Computed values

At the PET-MAD-S 1.6 (machine-learned potential) level, orthorhombic ordered PbHf₀.₅Ti₀.₅O₃ (space group Pmm2, No. 25) (biaxially strained by +1% in the (001) plane) shows a lowest zone-centre optic mode frequency (negative when imaginary) of -89.04 1/cm.
According to SevenNet-0 (machine-learned potential), tetragonal CrFeHgZn (space group P4mm, No. 99) (remark: not the ground state) has a lowest zone-centre optic mode frequency (negative when imaginary) of 85.28 1/cm.